First-principles data

## ordered CdS0.5Se0.5 [Pmn2_1]
PBE+D3(BJ) results
ΔE relative to the Pmc21 configuration: 1.296 meV/atom